DFT results

Calculations on reacted MoO2Cl2 (split into ClMoO2 (on Hf and O) and Cl (on Hf)) on clean m-HfO2(001) (adsorbed at a surface density of 0.95 × 10¹⁴ per cm²) with r2SCAN on r2SCAN+rVV10 geometries (remark: the surface is metastable, as it has a lower form; other products may be lower) yield a change in the vacuum energy level from the adsorbate-free to the adsorbate-covered surface of 1.11 eV.
With r2SCAN on r2SCAN+rVV10 geometries, we obtain for the adsorbed product of the step O-Sn(NMe2)3* + O3 → O-Sn(NMe2)2(NMeCH2-OOOH)* (earlier: Sn(NMe2)4 binds at O-H and loses NMe2 as HNMe2) on OH-terminated α-cristobalite SiO2(101) bearing 4.9 single Si–OH groups per square nanometer (adsorbed at a surface density of 0.61 × 10¹⁴ per cm²) (remark: the product may have lower forms) a change in the vacuum energy level from the adsorbate-free to the adsorbate-covered surface of -1.02 eV.
With r2SCAN on r2SCAN+rVV10 geometries, we obtain for intact adsorbed CHF3 on clean α-Al2O3(0001) (adsorbed at a surface density of 0.73 × 10¹⁴ per cm²) a change in the vacuum energy level from the adsorbate-free to the adsorbate-covered surface of -0.05 eV.
Calculations on reacted HCl (split into Cl (on Si) and H (on Si)) on clean Si(100)-p(2×2) surface with asymmetric dimers (adsorbed at a surface density of 0.85 × 10¹⁴ per cm²) with r2SCAN on r2SCAN+rVV10 geometries (remark: other products may be lower) yield a change in the vacuum energy level from the adsorbate-free to the adsorbate-covered surface of 0.07 eV.